We ran a mean-field microkinetic model on rev-vdW-DF2 (worse than guessing on published processes) on thermal ALD of Ir on Ir(111) from IrH(PF3)4, then H2O2 (doses: 10 Pa for 2 s then 100 Pa for 10 s, with 5 s purges) (remark: this model missed its lab check; self-limited growth) and found that its net GPC (Ir, 100 °C) is 3.7 atoms/nm² and its net GPC (Ir, 300 °C) is 2.4 atoms/nm².